The reaction Cl* + H* → HCl (ligand's removal by adsorbed hydrogen; following HCl → Cl* + H*) on adsorbate-free Al(111) (surface cell area 1.10 nm²) was studied in r2SCAN+rVV10, where its ZPE correction to the barrier equals -0.07 eV and its change in zero-point energy on reaction to the separated products equals 0.03 eV.
Within LC-ωPBE, model 4 of an O vacancy near the interface of SiO₂ on polar 4H-SiC faces (5.1 Å into the amorphous SiO2 from interface 1, the Si face, (0001), of 4H-SiC against SiO2, total charge 0, reaction: Si-Si + a free H atom → Si• + H-Si, or a bridge of H) (remark: one path at one site in one model; not checked against measurements) is found to have an activation energy of the forward reaction of 0.07 eV, an energy of the transition state relative to the final state of 2.48 eV and a reaction energy, ΔE of -2.41 eV.
Hf on Si's site next to Mg on Si's site in β-Si3N4 (space group P63/m) (in its lowest form at each charge) was studied in DFT-HSE06 (remark: its two charges lie on unlike sites or axes; not checked against measurements), where its (-/0) thermodynamic transition level above the valence band edge equals 0.83 eV, its pressure coefficient of the energy separation from the VBM up to the (0/-1) level equals 10 meV/GPa and its d(E_C − E_T)/dp, 0/-1 level equals 4 meV/GPa.
Within r2SCAN molecular dynamics, the recoil ejection of HfF from the surface of (001)-oriented fluorinated monoclinic HfO₂ with 7.6 bridging F per nm², then modified by 0.9 exchanges per nm² of O for 2 F (16.03 eV recoil of HfF as a whole along the outward surface normal, 3 Hf-O and 3 Hf-F bonds to the surface, Hf 1.70 Å below the highest atom, 1.06 nm² cell, 0 K, single trajectory, departing fragment = kicked atoms plus any ligands still attached, minus any atoms that broke away) (remark: may be off, as the trajectory didn't conserve energy well) is found to have a fragment magnetic moment from atomic-sphere integration, t = 140.45 fs of 0.00 μB, a fragment magnetic moment from atomic-sphere integration, t = 171.56 fs of 0.00 μB, a fragment magnetic moment from atomic-sphere integration, t = 201.56 fs of 0.00 μB, a fragment magnetic moment from atomic-sphere integration, t = 231.56 fs of 0.00 μB, a fragment magnetic moment from atomic-sphere integration, t = 266.17 fs of 0.00 μB and a fragment magnetic moment from atomic-sphere integration, t = 303.17 fs of 0.00 μB.
A Ga atom (bonded to 5 O; 2.87 Å from the defect) at interstitial H (charge +1; as a hydroxyl; nearest metals Ga at 2.4 Å, In at 2.6 Å, Ga at 2.7 Å, Ga at 2.9 Å and Ga at 3.0 Å) in a-InGaO (In:Ga = 1:5) was studied in HSE06 on r2SCAN geometries (remark: such values missed their lab check; a learned potential made the glass), where its C_Q(⁷¹Ga) equals 17.5 MHz.
Within DFT-r2SCAN, a defect pair of a Zr substitutional on Si and a vacant O site (Zr_{Si}–Va_{O}) in alpha-quartz SiO₂ (total magnetic moment 0 μB for q = +2 and 1 μB for q = +1, metastable configuration at q = +2) (remark: one charge is never the lowest (negative U)) is found to have a total mass-weighted distortion ΔQ (+2/+1) of 8.28 amu^½ Å and a largest atom displacement on changing charge state, +2/+1 of 1.14 Å.
An O atom (neighbours Ga at 1.83 Å (which has 4 O), Ga at 2.01 Å (5 O), Ga at 2.10 Å (5 O); 2.22 Å from the defect) at an O vacancy (charge +2; the missing O was bonded to 3 Ga; nearest metals Ga at 1.8 Å, Ga at 2.5 Å, Ga at 2.5 Å, Ga at 2.5 Å and Ga at 3.1 Å) in amorphous Ga2O3 was studied in DFT-r2SCAN (remark: such values missed their lab check; a learned potential made the glass; includes a lasting rearrangement of the glass), where its ¹⁷O QCC (C_Q) equals 6.03 MHz and its electric-field-gradient (EFG) asymmetry η equals 0.45.
Ti substituting for Ni at the Σ5 (310)[001] symmetric tilt grain boundary in fluorite NiSi2 (one solute atom per 0.92 nm²) was studied in RPBE (remark: not checked against measurements; the solute relaxes over 1 Å off that site), where its segregation energy from its most stable form, off the lattice sites beside an empty Ni site, in bulk NiSi2 (negative if bound) (most stable site) equals -1.79 eV.
Within DFT-PBEsol, diffusion of the interstitial F along the coincidence interface of Al3Sc(111) with O-terminated α-quartz SiO2(0001) (matched at 3:4 surface cells, rotated by 30°, SiO2 strained by 1.7% and 1.7%) (remark: the same calculation in r2SCAN missed its lab check; an idealized interface; a lower structure may exist) is found to have a defect segregation energy with respect to bulk Al₃Sc (negative = bound) of -3.28 eV.
Within r2SCAN with semicore states, an O atom (bonded to 2 Ga and 1 Zn at 1.84 to 1.96 Å) in a-GaZnO (Ga:Zn = 1:1) (melt-quench model no. 3, without defects) (remark: such values missed their lab check; a learned potential made the glass) is found to have a ¹⁷O QCC (C_Q) of 4.97 MHz.
A Ti atom (in I3Ti; bonded to 3 I, and to Cl of the surface) of reacted TiI4 (split into ClI3Ti (with Cl from the slab, with no bond to the surface) and I (on Si)) on Si(100)-(2×1), with one Cl on each dimer atom (coverage 0.85 per nm²) was studied in r2SCAN+rVV10 (remark: other products may be lower), where its minimum bond distance r_min(Ti–I) equals 2.54 Å, its d_max(Ti–I) equals 2.55 Å, its Ti–Cl(surf) bond length equals 2.18 Å and its perpendicular height above the outermost heavy atom of the adsorbate-free substrate equals 3.9 Å.
The band of the Ge-Si stretch of SiH2 bonded to C and Ge (one mode per cell) at the reacting site after the step SiH3CH3(g) → SiH2CH3* + H* (at the two atoms of one dimer (bare Ge and bare Ge)) on bare Ge(001) slab with the (2×1) reconstruction (2.6 nm² supercell) was studied in rev-vdW-DF2 (remark: the product may have lower forms), where its mean length of the bonds involved in the stretch equals 2.394 Å.
Within DFT-r2SCAN, an O atom (bonded to 1 In and 2 Ga; 3.90 Å from the defect) at an O vacancy (charge +2; the missing O was bonded to 3 In and 1 Ga; nearest metals In at 2.3 Å, Ga at 2.4 Å, In at 2.5 Å, In at 3.2 Å and Ga at 3.5 Å) in a-InGaO (In:Ga = 2:1) (remark: such values missed their lab check; a learned potential made the glass) is found to have a ¹⁷O QCC (C_Q) of 6.11 MHz and an electric-field-gradient (EFG) asymmetry η of 0.57.
Within DFT-r2SCAN, an O atom (bonded to 2 In and 1 Ga; 2.53 Å from the defect) at interstitial H (charge -1; as H on metal; nearest metals Ga at 1.8 Å, In at 2.1 Å, In at 2.3 Å, In at 3.0 Å and Ga at 3.3 Å) in a-InGaO (In:Ga = 1:1) (remark: not checked against measurements; a learned potential made the glass; usually not the lowest form at this charge; without the cell's charged background, about 0.2 eV higher per unit of positive charge; with the core hole its sign may differ) is found to have an O 1s binding energy shift in the initial-state approximation, relative to the O mean in the pristine film of -0.42 eV and an initial-state O 1s core-level binding energy shift relative to the same atom in the defect-free structure of -0.19 eV.
The removal of one surface atom as AlF3(g) on AlN(0001), with three F for every four top Al atoms, after adsorbing 6.0 HF per nm² (1.00 nm² cell) was studied in rev-vdW-DF2//r2SCAN+rVV10 (remark: not checked against measurements; a rebuilt layer, which a real surface needn't reach; an upper bound; the polar slab has an unscreened field), where its removal energy of the most easily removed site found, with surface species providing any ligands equals 2.57 eV.
A Cl atom (in Cl4Mo; bonded to Mo, and to 3 Ti of the surface; one of 3 alike) of the adsorbed product of the step MoCl5 → MoCl4* + Cl* on adsorbate-free Ti(0001) (surface coverage 0.84 nm⁻²) was studied in r2SCAN on r2SCAN+rVV10 geometries (remark: the product may have lower forms), where its ground-state QTAIM charge of Cl equals -0.77 e, its atoms-in-molecules (AIM) charge on Cl with the core vacancy present and its charge counted equals -0.20 e, its Bader electrons gained by the adsorbate upon core-hole creation (overestimates the charge transfer) equals 0.57 and its spread of the Cl 2p3/2 initial-state shifts across like atoms (highest minus lowest) equals 0.12 eV.
Within ωB97M-V/SMD//B3LYP-D4, the second transition state in the aqueous cleavage of the Ge-Ge bond of GeH2-Ge on an edge of a ten-atom cage cut from germanium and capped with H, as on a (100) face (a cluster model of germanium) by water (3 further explicit waters, in pure water, direct path with no adduct; at this point: H transfer) is found to have an IAO atomic charge at the Ge centre of 0.68 e and a leaving-germanium IAO charge of -0.37 e.
Within ωB97M-V/SMD//B3LYP-D4, the Si(GeH₃)₂(OH)-GeH₃ + HF₂⁻ + NH₄⁺ reaction (aqueous, Si-Ge cleavage, SiGe cluster model) (3 additional explicit water molecules, 1 M preassociated etchant, associative pathway) (remark: this method missed its lab check; no saddle was found, so a constrained structure stands in for it) is found to have an electronic energy of TS2 (Si-Ge bond cleavage) relative to the separated reactants of 3.2 kJ mol⁻¹.
Within transition-state theory on rev-vdW-DF2 with r2SCAN+rVV10's prefactor, a single V adatom on monolayer WSe₂ (remark: the same calculation in r2SCAN+rVV10 missed its lab check on barriers) is found to have a rate constant k_hop(25 °C) per path, easiest direction of 2500 s⁻¹, a rate constant k_hop(100 °C) per path, easiest direction of 210000 s⁻¹, a rate constant k_hop(250 °C) per path, easiest direction of 3.3e+07 s⁻¹ and a rate constant k_hop(400 °C) per path, easiest direction of 5.5e+08 s⁻¹.
Within PBEsol (partly with r2SCAN force constants) + T-matrix and Boltzmann transport, As in an interstitial position (Asᵢ) in 4H-SiC (space group #186) (4H polytype, neutral charge state, 1 unpaired e⁻, defect density 1e20 cm^-3, orientation-averaged) (remark: the same calculation in r2SCAN missed its lab check; leaves out scattering by the defect's spin or reorientation; from a small supercell, whose images affect the defect strongly; rough, as a distortion around the defect is nearly unstable) is found to have a phonon thermal conductivity degradation (T = 300 K) of 70 % and an additional thermal resistivity at room temperature of 5.5 m K/kW.
Within PW6B95-D3(BJ)//ωB97X-D3(BJ), Ta(CH₃O)₅ + HI → Ta(CH₃O)₄I + CH₃OH (gas-phase protonolysis) (remark: the same calculation in ωB97M-V missed its lab check on transition metals' reaction enthalpies) is found to have a ΔH_rxn at 298 K of -28.0 kJ mol⁻¹.
Within rev-vdW-DF2//r2SCAN+rVV10, the reaction Ta(NtBu)(NEt2)3 → Ta(NtBu)(NEt2)2* + NEt2* (dissociative adsorption) on bare TiN(100) (1.16 nm² cell) (remark: not checked against measurements) is found to have a reactant adsorption energy (negative if bound) of -2.30 eV, an energy of the product relative to the separated reactants of -1.69 eV and a product energy referenced to the separated reactants, at the energetically preferred site found of -2.34 eV.
A C atom (in C6H8N, which has no bond to the surface; bonded to H and 2 C; one of 5 alike) of reacted aniline (turned into C6H8N (with H from the slab, with no bond to the surface)) on GaN(0001) with 0.75 ML OH and 0.25 ML H₂O together capping every top Ga atom (surface coverage 0.95 nm⁻²) was studied in PBEsol ΔSCF on r2SCAN+rVV10 geometries (remark: not checked against measurements; the slab has an unscreened polarization field; the surface is metastable, as it has a lower form; other products may be lower), where its C 1s BE shift vs. C bound to H and 2 C in aniline vapor, averaged over 5 such atoms equals 0.23 eV.
A Ga substitutional on C (Ga_{C}) in HfC (space group #225) was studied in DFT-r2SCAN (remark: not checked against measurements), where its heat of solution of gallium (references: bulk Ga, diamond-phase carbon) equals 4.12 eV.
Within DFT-HSE06, interstitial H near the interface of SiO2 on Si(001) under 1.5% biaxial tension (1.2 Å into the amorphous SiO2 from interface 1, bonded to 1 Si at charge +1, bonded to 1 H at charge -1) (remark: one site in one model; a metastable level; its rebonding leaves an atom further out short of a bond; the defect moves or rebonds away from this site; the H stays a proton, with its electrons on the stack's own atoms; not converged with the cell's size; its depth differs with its charge; this method missed its lab check; includes rebonding) is found to have a mass-weighted distortion ΔQ (0/-1) of 10.2 amu^½ Å.
An O atom (bonded to O, and to Si of the surface; O-O 1.51 Å, O-surface Si 1.76 Å) of intact adsorbed O2 on Si0.5Ge0.5(100)-(2×1), with one Cl on each dimer atom (coverage 0.82 per nm²) was studied in r2SCAN+rVV10 (remark: one random arrangement of the alloy; at best metastable, as a reacted form is lower; a bond of the surface opens), where its perpendicular height above the outermost heavy atom of the adsorbate-free substrate equals -1.5 Å.
Within DFT-r2SCAN, a vacant Te site (Va_{Te}) in zinc blende CdTe (space group #216) (total magnetic moment 1 μB for q = +1 and 0 μB for q = 0) (remark: one charge is never the lowest (negative U)) is found to have a total mass-weighted distortion ΔQ (+1/0) of 18.83 amu^½ Å and a largest atom displacement on changing charge state, +1/0 of 1.46 Å.
Within r2SCAN+rVV10, a single Fe adatom on Cu(110) (remark: the adatom is metastable, as it's lower once it enters or rearranges the surface) is found to have a nearest-neighbor Cu distance at the lowest-energy site of 2.36 Å, a height h at the preferred adsorption site, above the top atom of the clean surface of 1.13 Å, a Bader charge at the preferred adsorption site of 0.33 e and an abs(m_s) of the adatom from Hirshfeld partitioning, lowest-energy adsorption site of 3.23 μB.
the reaction SiCH3* → CH3* + Si* on Ni/Si-terminated NiSi(010) (axes b < a < c) was studied in rev-vdW-DF2, where its transition-state C–Si bond length for the bond being broken equals 2.08 Å, its magnitude of the imaginary vibrational wavenumber at the saddle point, slab kept rigid equals 94 cm⁻¹, its Bader charge on the adsorbate in the transition state (net) equals -0.02 e and its zero-point energy correction to the forward activation energy equals -0.04 eV.
Li diffusion by exchange with a vacancy in MoP (space group #187) (substituting for Mo, as a complex with a vacant Mo site) was studied in optB86b-vdW on r2SCAN geometries (remark: not checked against measurements; a structure wasn't relaxed in its final electronic state), where its E_b(solute–vacancy), with E_b > 0 for attraction equals 0.11 eV.
Within HSE06 on r2SCAN geometries, an O atom (bonded to 3 In and 1 Ga; 3.98 Å from the defect) at an O vacancy (charge +2; the missing O was bonded to 3 In and 1 Ga; nearest metals In at 2.0 Å, In at 2.2 Å, Ga at 2.4 Å, In at 2.8 Å and Zn at 3.6 Å) in low-density a-InGaZnO₄ (ρ = 4.75 g/cm³) (remark: such values missed their lab check; a learned potential made the glass; includes a lasting rearrangement of the glass) is found to have a ¹⁷O QCC (C_Q) of 4.04 MHz.
MoBr4 adsorbed on Si-terminated tetragonal MoSi2(112) precovered with 6.5 CH3 per nm² (1.24 nm² cell) was studied in optB88-vdW//rev-vdW-DF2 (remark: the same calculation in rev-vdW-DF2 missed its lab check on clean surfaces; the surface itself rearranges; the layer rearranges into a higher form than its reference, and a lower one may exist; an adsorbed state may be short-lived; it may split as it lands; the layer has a lower arrangement that the search missed; may include a further rebuilding of the surface; it binds differently on the clean surface), where its coverage-induced change in adsorption energy from the clean surface (positive if weaker) equals 2.62 eV.